According to MACE-MPA-0 (machine-learned potential), orthorhombic Pt3Zn3As2 (space group No. 25) has a heat of formation of -0.18 eV atom⁻¹.
At the rSCAN level, orthorhombic ZrTaSi2 (space group No. 59) (remark: doubtful: it includes the strain energy of another functional's geometry) shows a heat of formation of -0.41 eV atom⁻¹.
At the SevenNet-l3i5 (machine-learned potential) level, full-Heusler AlTaFe2 (space group No. 225) shows a heat of formation of -0.49 eV atom⁻¹.
At the MACE-MPA-0+D3(BJ) (machine-learned potential) level, Bi2OSBr2 (space group P-4m2) shows a heat of formation of -0.88 eV atom⁻¹.
At the PBE level, hexagonal Ge3C (space group No. 186) shows a heat of formation of 0.58 eV atom⁻¹.
At the r2SCAN level, monoclinic Ti2N2O (space group No. 9) shows a heat of formation of -2.13 eV atom⁻¹.
According to PET-OMat-S (machine-learned potential), Ag2InSn (space group P4/mmm) has a heat of formation of 0.03 eV atom⁻¹.
At the PBEsol+D3(BJ) level, tetragonal SrCu2P2O6 (space group No. 140) (remark: doubtful: it includes the strain energy of another functional's geometry) shows a heat of formation of -1.34 eV atom⁻¹.